Simulation summary

gaseous MoH(SiH3)Cp(CO)(NO) was studied in ωB97X-D3(BJ), where its dipole moment equals 4.01 D.